Formula, Case, Theory, Remark, Result
AlBr3 adsorbed on α-cristobalite SiO2(101) with 4.9 single silanols per nm², "coverage 0.61 per nm², intact", ωB97M-V//r²SCAN+rVV10, "the same calculation in r2SCAN+rVV10 missed its lab check; counts from the monomer, though the vapour can be largely dimers", "energy of adsorption, negative when adsorption is favorable -1.67 eV"
Ru(10-15) with adsorbed CH4, -, optB88-vdW//rev-vdW-DF2, the same calculation in rev-vdW-DF2 missed its lab check, Ead (negative = bound) -0.31 eV
"adsorbed H2O on hydroxylated anatase-TiO2(001), 4.7 terminal OH/nm²", molecularly adsorbed at 0.78 per nm², RPBE-D3//r²SCAN+rVV10, not checked against measurements; the real surface's reconstruction is left out, "energy of adsorption, negative when adsorption is favorable -0.61 eV"
CH3CHCH2 adsorbed on Mo(321), -, RPBE//rev-vdW-DF2, the same calculation in rev-vdW-DF2 missed its lab check, Ead (negative = bound) -0.85 eV; formation energy referenced to gas-phase CH4 and H2 2.18 eV
OH on clean α-Al2O3(0001), molecularly adsorbed at 0.73 per nm², ωB97M-V//r²SCAN+rVV10, not checked against measurements, "energy of adsorption, negative when adsorption is favorable -1.48 eV"
"TiCl4 adsorption complex on hydroxylated m-HfO2(-111) (2.3 terminal OH/nm², 2.3 bridging OH/nm², 2.3 H2O/nm²)", molecularly adsorbed at 0.76 per nm², RPBE-D3//r²SCAN+rVV10, "not checked against measurements; partly dissociated, with a bond stretched by over 18%; a bond of the surface opens", "energy of adsorption, negative when adsorption is favorable -1.80 eV"
"CF3COOH on (2×1) Si0.5Ge0.5(100) with the dimer dangling bonds saturated by hydrogen, one H per dimer atom", molecularly adsorbed at 0.82 per nm², rev-vdW-DF2//r²SCAN+rVV10, "not checked against measurements; one random arrangement of the alloy; at best metastable, as a reacted form is lower in r2SCAN+rVV10", "energy of adsorption, negative when adsorption is favorable -0.32 eV"
"MoCl5 adsorbed on Ir(111), with a quarter layer of O in fcc hollows (2×2)", "coverage 0.98 per nm², intact", vdW-DF2, "not checked against measurements; at best metastable, as a reacted form is lower in r2SCAN+rVV10; a bond of the surface opens", "energy of adsorption, negative when adsorption is favorable -2.38 eV"